Computed values

| Formula | Symmetry | System | Method | Remark | Result |
|---|---|---|---|---|---|
| non-crystalline Si₃N₄ with 4.3 surface NH₂ and 4.3 surface NH per square nanometer | - | reaction BuCCH → C6H9* + H* (by C-H scission, opening one of the surface's Si-N bonds; BuCCH = 1-hexyne), surface cell area 1.16 nm², p = 10 Pa | transition-state theory on rev-vdW-DF2//r2SCAN+rVV10 | this method missed its lab check on sticking probabilities; its edge-sharing tetrahedra may be unusually reactive; one patch of a glass that a learned potential made; the product can fall back, so it assumes a further step that takes 1 s; the slab has a lower form | log10 of the net rate per site in s⁻¹, ignoring competing reactions (150 °C) -12.3; log10 of the net rate per site in s⁻¹, ignoring competing reactions (250 °C) -10.5; log10 of the net rate per site in s⁻¹, ignoring competing reactions (350 °C) -10.8; log10 of the net rate per site in s⁻¹, ignoring competing reactions (450 °C) -11.1 |
| O₃ on Ni(111) | - | - | rev-vdW-DF2 | this method missed its lab check; a stray imaginary mode, so a lower structure may lie near; some starts fell apart, so it may be short-lived | adsorption energy (negative if bound) -2.95 eV; formation energy (against H2O(g) and H2(g)) 5.64 eV |
| amorphous In-Ga-Zn oxide (In:Ga:Zn = 1:1:2) | - | O atom (neighbours Ga at 1.86 Å (which has 4 O), In at 2.12 Å (5 O), In at 2.13 Å (5 O); 2.89 Å from the defect) at an O vacancy (charge +1; the missing O was bonded to 2 In and 2 Zn; nearest metals Zn at 1.8 Å, In at 2.2 Å, In at 2.5 Å, Zn at 2.6 Å and Ga at 3.3 Å) | r2SCAN meta-GGA | not checked against measurements; a learned potential made the glass; this form is never the stable one in HSE06 | isotropic ¹⁷O hyperfine coupling -82.0 MHz; principal ¹⁷O hyperfine value (smallest in size) -69.0 MHz; principal ¹⁷O hyperfine value (middle in size) -70.0 MHz; principal ¹⁷O hyperfine value (largest in size) -107 MHz |
| Al3Sc | Pm-3m | N trapped at a vacancy of Al, N next to 3 Al and 2 Sc, including the vacancy's formation, N taken from NH3 with release of H2, removed Al referred to the pure element | r2SCAN+rVV10 on rescaled r2SCAN geometries | not checked against measurements | solution energy (without zero-point energy) 1.14 eV; solution energy (with zero-point energy from r2SCAN) 0.72 eV |
| grain boundary diffusion of Au along the Σ5 (310)[001] symmetric tilt grain boundary in fcc Cu | - | - | DFT (PBEsol) | the same calculation in r2SCAN missed its lab check | energy of the substitutional Au above the most stable state of Au there 0.00 eV; energy of the pair of substitutional Au and a vacancy on Cu sites above the most stable state of Au there 0.69 eV; energy of the Au interstitial or interstitialcy above the most stable state of Au there 0.28 eV |
| amorphous SiO₂ with 4.1×10¹⁴ OH/cm² | - | reaction O-H* + HfCp(OMe)3 → O-Hf(C5H5)(OMe)2* + MeOH (HfCp(OMe)3 = (cyclopentadienyl)trimethoxohafnium), surface cell area 1.45 nm², p = 10 Pa | transition-state theory on optB88-vdW//r2SCAN+rVV10 | r2SCAN+rVV10 missed its lab check on sticking probabilities; one patch of a glass that a learned potential made; the slab has a lower form | Arrhenius activation energy of the reaction from the adsorbed state (250 °C) 0.32 eV; log10 of the rate constant of the reaction from the adsorbed state in s⁻¹ (250 °C) 9.5; log10 of the reverse rate constant in s⁻¹ (250 °C) 7.1; log10 of the reaction probability per collision (250 °C) 0.0 |
| La₂Au | Pnma, No. 62 | crystal structure from r2SCAN, cell edges b, a, c in order of increasing length | LAK + Boltzmann transport with a constant relaxation time | the same calculation in r2SCAN missed its lab check on Hall coefficients for a constant mean free path; a component's sign depends on the scattering that is assumed; so anisotropic that a polycrystal's value can lie far from the mean | ordinary weak-field Hall coefficient at 295 K (negative if electron-like) (field along a) 1.99 ×10⁻¹⁰ m³/C; ordinary weak-field Hall coefficient at 295 K (negative if electron-like) (field along b) 6.30 ×10⁻¹⁰ m³/C; ordinary weak-field Hall coefficient at 295 K (negative if electron-like) (field along c) 0.187 ×10⁻¹⁰ m³/C; ordinary weak-field Hall coefficient at 295 K (negative if electron-like) (averaged over directions) 2.82 ×10⁻¹⁰ m³/C |
| reaction of adsorbed MoCl with adsorbed H to give adsorbed Mo and adsorbed HCl on the Si-terminated (110) surface of Mo₅Si₃ | - | - | r2SCAN+rVV10//rev-vdW-DF2 | the same calculation in rev-vdW-DF2 missed its lab check; the saddle is mainly another motion than the bond's breaking; the top lies below the separated reactants or products | activation barrier from the separately adsorbed reactants 2.67 eV |
| gas-phase reaction ZrF4 + H2S → ZrF3(SH) + HF | - | - | ωB97M(2)//PBE0-D3(BJ) | not checked against measurements; the saddle lies below the separated products; the barrier from the reactants' complex may be much higher | activation enthalpy at 298 K (one step, from separated reactants) 56.2 kJ/mol |
| MnP-type PdSi(010) with a flat, clean surface | - | 137 Å² surface cell | r2SCAN meta-GGA | - | relaxation of the top interlayer spacing (negative if it contracts) -9.0 % |
| pair of neutral K and Zn atoms in vacuum | - | lowest-energy electronic solution found, head-on encounter, energy as E_CM | scalar-relativistic LDA | not checked against measurements | distance of closest approach (at 1 eV) 2.353 Å; distance of closest approach (at 3 eV) 1.990 Å; distance of closest approach (at 10 eV) 1.563 Å; distance of closest approach (at 30 eV) 1.255 Å; distance of closest approach (at 100 eV) 0.956 Å; distance of closest approach (at 300 eV) 0.715 Å |
| dissociative ionization of gaseous CdH by electron impact to form Cd⁺ + H + 2 e⁻ | - | - | B2GP-PLYP-D3(BJ)//ωB97X-D3(BJ) | not checked against measurements | thermochemical threshold energy at 0 K 9.46 eV |
| TiSi₂ | Fddd, No. 70 | Cl at a vacancy trap on the Si sublattice | r2SCAN+rVV10 on rescaled r2SCAN geometries | not checked against measurements | log10 of the vacancies per host atom needed to trap half of the Cl (100 °C) -67.4; log10 of the vacancies per host atom needed to trap half of the Cl (400 °C) -37.4; log10 of the vacancies per host atom needed to trap half of the Cl (800 °C) -23.5 |
| H-terminated Si(110) (one H per surface Si atom) | - | etch step (*Si)(*SiH)2SiH + CF2(g) → (*SiH)2SiH-CF2-*Si (CF2 inserting into the Si-Si back bond), computational cell spanning 1.25 nm² in the surface plane | r2SCAN+rVV10 | its k-points omit Γ, so the gap may be too wide | highest occupied level of the slab (before the step, relative to vacuum) -5.31 eV; lowest unoccupied level of the slab (before the step, relative to vacuum) -3.23 eV |
| amorphous gallium zinc oxide with an atomic Ga:Zn ratio of 1:5 | - | 12 O atoms (those within 4 Å of the defect) at interstitial H (charge -1; as H on metal; nearest metals Zn at 1.6 Å, Zn at 2.7 Å, Zn at 2.8 Å, Zn at 3.0 Å and Zn at 3.2 Å) | r2SCAN meta-GGA | not checked against measurements; a learned potential made the glass; usually not the lowest form at this charge; includes a lasting rearrangement of the glass; without the cell's charged background, about 0.2 eV higher per unit of positive charge | mean initial-state O 1s binding-energy shift (relative to the same atoms without the defect) -0.08 eV |
| freestanding (001)-oriented monoclinic HfO₂ (P21/c) thin film with a thickness of 6 cation layers | - | 2×1 cell, bare, doped with 2 Y for Hf and 1 O vacancy per 53 Å² cell, dopants in the second cation layer | LDA on r2SCAN+rVV10 geometries | not checked against measurements; includes a move of the O vacancy to the surface | solution energy (taking up bixbyite Y2O3 and giving off monoclinic HfO2) 0.215 eV per Y; change on doping in the vacuum-level step (face near the dopants minus far face) -1.04 eV |
| C | Fd-3m, No. 227 | slip by 1/6[11-2] on the (111) plane, glide-set slip | PBEsol on r2SCAN geometries | not checked against measurements | unstable stacking fault energy (relaxed only along the normal) 5606 mJ/m²; fault energy after the whole slip (relaxed only along the normal) 250 mJ/m² |
| gas-phase reaction NiCl2(C2H4) → NiCl2 + C2H4 | - | - | a collision-limit estimate on r2SCAN-D4//PBE0-D3(BJ) | not checked against measurements | log10 of an upper bound on the high-pressure rate constant in s⁻¹ (200 °C) 9.1; log10 of an upper bound on the high-pressure rate constant in s⁻¹ (300 °C) 10.4; log10 of an upper bound on the high-pressure rate constant in s⁻¹ (400 °C) 11.2 |
| O interstitial in 5:1:3 (In:Ga:Zn) amorphous In-Ga-Zn oxide | - | charge -2, as an oxide ion, with O bonded to Ga at 2.02 Å, Zn at 2.03 Å, Zn at 2.13 Å, In at 2.16 Å | r2SCAN meta-GGA | a learned potential made the glass | highest harmonic wavenumber of the defect's atoms, with the host held 530 cm-1; Bader charge of that O -1.29 e |
| Pca2₁ HfO₂ with Al on 3.12% and Ta on 3.12% of the cation sites | - | stress-free, Hf₃₀AlTaO₆₄ SQS supercell, one configuration | r2SCAN+rVV10 | - | volume per cation site 32.90 Å³; mean polar displacement of the anions from their fluorite sites 0.273 Å |
| first transition state in the aqueous cleavage of the Si-C bond of Si(CH2SiH3)(OH)2-CH2SiH3 (a cluster model of SiC or SiCO) by HF2⁻ | - | 3 further explicit waters, etchant at 1 mol/L, associative path; at this point: Si-F forms | B3LYP-D4/C-PCM | - | Si-C distance (bond to the leaving group) 1.867 Å; magnitude of the imaginary frequency 154 cm-1; Si-F distance (forming bond) 2.315 Å; angle between the forming bond and the bond to the leaving group 85 degrees |
| N dangling bond (back-bonded to two Ga and one Al) with added H near the Al₂O₃/Al₀.₂₅Ga₀.₇₅N(0001) interface | - | 1.3 Å deep in Al₀.₂₅Ga₀.₇₅N, interface 2, N-face (000-1) Al₀.₂₅Ga₀.₇₅N/Al₂O₃ | r2SCAN meta-GGA | one site in one model; this method missed its lab check | N-H bond length (charge state 0) 1.022 Å; harmonic N-H stretch wavenumber (charge state 0) 3423 cm-1; anharmonic N-H stretch wavenumber (charge state 0) 3275 cm-1; harmonic N-D stretch wavenumber (charge state 0) 2501 cm-1; anharmonic N-D stretch wavenumber (charge state 0) 2422 cm-1 |
| substitutional N on the O site in amorphous In-Zn-O (In:Zn = 1:1) | - | originally four-coordinate O site, 1.96 Å to Zn, 2.09 Å to In, 2.14 Å to In, 2.22 Å to Zn | HISS | a learned potential made the glass; not checked against measurements, and a related check on crystals missed; one site in one model | reaction energy of filling the O vacancy (negative if favourable) (from ½N2, charge 0 when empty and -1 when filled, Fermi level at the conduction band minimum) 0.40 eV; reaction energy of filling the O vacancy (negative if favourable) (from ½N2, charge +2 when empty and -1 when filled, Fermi level at the conduction band minimum) 0.47 eV |
| the gas-phase reaction Ru(C6H6) + Si(NH2)4 → RuH(NHSi(NH2)3)(C6H6) | - | second reactant: a molecular model of an amino group; surface modeled: silicon nitride | PW6B95-D3(BJ)//ωB97X-D3(BJ) (ωB97X-V for some structures) | not checked against measurements; another of the model's groups binds in the highest saddle, which may lie too low | activation enthalpy at 298 K (from separated reactants, triplet path) 12.1 kJ/mol |
| MoOI* → MoI* + O* on Mo(110) | - | - | RPBE//rev-vdW-DF2 | this method puts whole depositions too far uphill | reaction energy (each species adsorbed separately) -0.17 eV |
| YAl₃N₄ | Cm, No. 8 | Cl_N, chemically ordered alloy, host site 2a with 4-fold Al coordination, d_avg = 2.02 Å, in the growth limit that most favors the defect, μ_Cl = -3.26 eV and μ_N = -2.89 eV vs. the elements | r2SCAN with HSE06 band edges | a lower state may be missing; the host itself is unstable; the chemical potentials are unsure; not converged with the cell's size; not checked against measurements | formation energy with Fermi level at valence band top (charge +2) -4.07 eV; formation energy with Fermi level in mid gap -0.36 eV |
| Ir(111) (clean surface) | - | surface Ir atom (bonded to H and 9 Ir; 0.1 Å above the adsorbate-free surface's top heavy atom) beside reacted Ru(EtCp)2 (split into C14H17Ru (on Ir) and H (on Ir)), surface concentration Γ = 0.98 nm⁻² | PBEsol ΔSCF on r2SCAN+rVV10 geometries | its lab check passed, but had no case like this; other products may be lower | core-level Ir 4f7/2 binding energy (from the Fermi level, calibrated to one measured line) 60.60 eV; core-level Ir 4f7/2 binding-energy shift (relative to the substrate's own line) -0.21 eV |
| CH₃NH₂* → CH₃NH* + H* on Ru(0001) | - | - | r2SCAN+rVV10//rev-vdW-DF2 | the same calculation in rev-vdW-DF2 missed its lab check | activation barrier from the adsorbed reactant 1.21 eV; energy of the transition state relative to the gas-phase reactant -0.31 eV |
| t-phase ZrO₂ (space group P42/nmc) with 6.25 cation% Ge | - | on a (001) polar-phase template at +1% epitaxial strain, in its own energetically favored orientation, one Zr₃₀Ge₂O₆₄ quasirandom configuration | r2SCAN+rVV10 | the tetragonal cell is distorted, and is tetragonal only on average | mean Born effective charge of Ge 3.96 e; mean Born effective charge of Zr 5.35 e; mean Born effective charge of O -2.63 e |
| CuAu-ordered Ga₀.₅Al₀.₅As | P-4m2, No. 115 | Mgᵢ, ordered phase of the alloy | HSE06 hybrid DFT | - | distance from the Mg atom to its nearest neighbour, As (charge +2) 2.52 Å |
| the gas-phase ion-pair formation e⁻ + SiMeBr2 → SiMeBr⁺ + Br⁻ + e⁻ | - | - | r2SCAN-D4//ωB97X-D3(BJ) | not checked against measurements | thermochemical threshold energy at 0 K 7.87 eV |
| amorphous Al₂O₃ with 7.2×10¹⁴ OH/cm² | - | reaction Mo(CO)6 → Mo(CO)5* + CO at a full inhibitor layer of butanoic acid (bound by nPrCOOH + OH* → C4H7O2* + H2O; 4.5 per nm²), cell footprint 1.11 nm² | HSE06-D3(BJ)//r2SCAN+rVV10 | not checked against measurements; a surface atom is drawn up, over an unknown barrier; from a constrained structure, not a true saddle; one patch of a glass that a learned potential made; the slab has a lower form | transition-state energy (relative to the separated reactants) 4.87 eV; activation barrier (from the adsorbed state) 5.38 eV |